{"formula": "α-cristobalite SiO2(101) with 4.9 single silanols per nm²", "case": "band of the C-H stretch of CH3 bonded to N (the higher in wavenumber of 2 such; one mode per cell) at the reacting site after the step Zr-O-H* + Hf(NMe2)4 → Zr-O-Hf(NMe2)3* + HNMe2 (earlier: ZrCl4 binds at O-H and loses Cl as HCl, then H2O replaces the grafted group's Cl with OH, releasing HCl (three times)), 1.6 nm² cell", "xc": "r2SCAN+rVV10", "remark": "not checked against measurements; the product may have lower forms", "infrared intensity (per cell, field normal to the surface) [km/mol]": 21}
{"formula": "Si(001)-(2×1) surface terminated with hydrogen except at the reaction site", "case": "band of the symmetric Ge-H stretch of GeH3 bonded to Si (one mode per cell) at the reacting site after the step Ge2H6(g) → GeH3* + GeH3* (at the two atoms of one dimer (bare Si and bare Sn)), 2.4 nm² cell", "xc": "rev-vdW-DF2", "remark": "not checked against measurements; the product may have lower forms", "infrared intensity (per cell, field normal to the surface) [km/mol]": 18}
{"formula": "Ru(0001) (clean)", "case": "band of the skeletal bend at N bonded to two C and two Ru (mixed with the rock of CH3 bonded to N; symmetric Ru-N stretch of N bonded to two C and two Ru; the highest in wavenumber of 3 such; one mode per cell) at the reacting site before the step NMe2* + H* → HNMe2 (earlier: HNMe2 dissociates at a bond to H), 1.0 nm² cell", "xc": "PBEsol", "remark": "not checked against measurements", "infrared intensity (per cell, field normal to the surface) [km/mol]": 0.2}
{"formula": "amorphous InGaZnO₄ surface with 6.9 OH groups per nm²", "case": "band of the antisymmetric deformation of CH3 bonded to Al (4 modes per cell) at the reacting site after the step O-H* + AlMe3 → O-AlMe2* + CH4, 1.2 nm² cell", "xc": "PBEsol", "remark": "not checked against measurements; one small patch, and a learned potential made the glass; the product may have lower forms", "infrared intensity (per cell, field normal to the surface) [km/mol]": 3.4}